First-principles data

PBEsol run on Cl1 F3 H2 In2 (Fmmm, #69) (remark: doubtful: the cell and its end members may not have kept one structure) finished: mixing energy relative to InHF2 and InHCl2 in the P4/mmm structure = 23.57 meV/atom